1. clean Co(0001) compared with amorphous HfO2 with an OH density of 6.7 nm⁻², initial uptake of MoO2Cl2 after the inhibitor 3-hexyne (100 Pa; a layer with a one-molecule gap in each cell wherever it stays), partial pressure of the precursor: 10 Pa: transition-state theory on rev-vdW-DF2//r²SCAN+rVV10 (no better than guessing on published processes) (remark: this method missed its lab check on sticking probabilities; first steps on ideal surfaces, not a film's selectivity; one patch of a glass that a learned potential made; this approach missed its lab check on selectivity; uptake on Co(0001) may be too high) log10(R_Co(0001)/R_HfO2) for uptake at 250 °C 0.0, log10(R_Co(0001)/R_HfO2) for uptake at 400 °C -0.5